{"formula": "Ca3Pt2Bi3", "sg": "Cmcm", "xc": "r2SCAN+rVV10", "heat of formation [eV/atom]": -0.85}
{"formula": "orthorhombic As1 Sb1 Se3", "sg": "Pnma", "xc": "r2SCAN+D4", "heat of formation [eV/atom]": -0.20}
{"formula": "orthorhombic C1 F1 N2 Tb1", "sg": "Cmcm", "xc": "HSE06 hybrid DFT", "heat of formation [eV/atom]": -1.73}
{"formula": "orthorhombic Rh1 Sb1 Sc1", "sg": "Pnma", "xc": "r2SCAN meta-GGA", "heat of formation [eV/atom]": -0.98}
{"formula": "Ag3InGa2Se6", "sg": "I-4", "xc": "r2SCAN+rVV10", "heat of formation [eV/atom]": -0.51}
{"formula": "cubic C1 Ga1 Sm3", "sg": "Pm-3m", "xc": "r2SCAN meta-GGA", "heat of formation [eV/atom]": -0.45}
{"formula": "tetragonal La1 Pt2 Si2", "sg": "P4/nmm", "xc": "r2SCAN meta-GGA", "heat of formation [eV/atom]": -1.19}
{"formula": "Sc2Rh3Au3", "sg": "Pmmm", "xc": "r2SCAN meta-GGA", "heat of formation [eV/atom]": -0.71}